DFT results

| formula | space group | method | result |
|---|---|---|---|
| FeSi-type ruthenium monosilicide | - | Boltzmann equation in r2SCAN | coherence fraction κ_C/(κ_P + κ_C) at room temperature from r2SCAN BTE calculations 1.05 %; lattice thermal conductivity anisotropy ratio κ_max/κ_min at room temperature (BTE, r2SCAN) 1.00; lowest directional κ_L at room temperature (r2SCAN, phonon BTE) 16.02 W m-1 K-1; mean fractional phonon linewidth ⟨Γ/ω⟩ at room temperature from r²SCAN 0.7 %; average κ_L at room temperature (BTE, r2SCAN) 16.02 W m-1 K-1 |
| calcium scandate | Pnma | Boltzmann equation in r2SCAN | coherence fraction κ_C/(κ_P + κ_C) at room temperature from r2SCAN BTE calculations 9.64 %; lattice thermal conductivity anisotropy ratio κ_max/κ_min at room temperature (BTE, r2SCAN) 2.40; lowest directional κ_L at room temperature (r2SCAN, phonon BTE) 4.78 W m-1 K-1; r2SCAN BTE mode-averaged phonon linewidth normalized by frequency at room temperature 1.83 %; Tr(κ_L)/3 (r2SCAN, T = 300 K) 7.04 W m-1 K-1 |
| SmScSe3 | Cmcm | Boltzmann equation in r2SCAN | coherence fraction κ_C/(κ_P + κ_C) at room temperature from r2SCAN BTE calculations 6.66 %; lattice thermal conductivity anisotropy ratio κ_max/κ_min at room temperature (BTE, r2SCAN) 2.08; lowest directional κ_L at room temperature (r2SCAN, phonon BTE) 1.71 W m-1 K-1; r2SCAN BTE mode-averaged phonon linewidth normalized by frequency at room temperature 1.78 %; average κ_L at room temperature (BTE, r2SCAN) 2.47 W m-1 K-1; r²SCAN κ_l,avg at room temperature and grain size d = 50 nm 1.7 W m-1 K-1 |
| Li2Zn2W2O9 | P-3c1 | Boltzmann equation in r2SCAN+rVV10 | coherence fraction κ_C/(κ_P + κ_C) at room temperature from r2SCAN BTE calculations 25.25 %; ratio of the largest to the smallest principal lattice thermal conductivity at room temperature in r2SCAN with van der Waals interactions 1.09; κ_lat along the lowest-conductivity axis (T = 300 K, r2SCAN+rVV10) 1.84 W m-1 K-1; mean relative phonon linewidth at room temperature (dispersion-corrected r2SCAN) 5.7 %; average κ_L at room temperature (BTE, r2SCAN) 1.96 W m-1 K-1 |
| ordered Mg0.5Zn0.5Te | P-4m2 | Boltzmann equation in r2SCAN+rVV10 | coherence fraction κ_C/(κ_P + κ_C) at room temperature from r2SCAN BTE calculations 0.38 %; lattice thermal conductivity anisotropy ratio κ_max/κ_min at room temperature (BTE, r2SCAN) 1.17; κ_lat along the lowest-conductivity axis (T = 300 K, r2SCAN+rVV10) 10.6 W m-1 K-1; r2SCAN BTE mode-averaged phonon linewidth normalized by frequency at room temperature 0.93 %; average κ_L at room temperature (BTE, r2SCAN) 11.81 W m-1 K-1 |
| CaBiTaO5 | Pbca | Boltzmann equation in r2SCAN | coherence fraction κ_C/(κ_P + κ_C) at room temperature from r2SCAN BTE calculations 49.66 %; r2SCAN BTE mode-averaged phonon linewidth normalized by frequency at room temperature 4.63 % |
| LiBaB3S6 | Cc | Boltzmann equation in r2SCAN+rVV10 | coherence fraction κ_C/(κ_P + κ_C) at room temperature from r2SCAN BTE calculations 30.00 %; lattice thermal conductivity anisotropy ratio κ_max/κ_min at room temperature (BTE, r2SCAN) 1.90; lowest directional κ_L at room temperature (r2SCAN, phonon BTE) 0.41 W m-1 K-1; r2SCAN BTE mode-averaged phonon linewidth normalized by frequency at room temperature 7.10 %; isotropically averaged lattice contribution to the thermal conductivity at room temperature (vdW-corrected r2SCAN) 1 W m-1 K-1 |
| hafnium triselenide | P21/m | Boltzmann equation in r2SCAN+rVV10 | coherence fraction κ_C/(κ_P + κ_C) at room temperature from r2SCAN BTE calculations 2.26 %; lattice thermal conductivity anisotropy ratio κ_max/κ_min at room temperature (BTE, r2SCAN) 9.35; lowest directional κ_L at room temperature (r2SCAN, phonon BTE) 0.86 W m-1 K-1; r2SCAN BTE mode-averaged phonon linewidth normalized by frequency at room temperature 2.17 %; isotropically averaged lattice contribution to the thermal conductivity at room temperature (vdW-corrected r2SCAN) 4.4 W m-1 K-1 |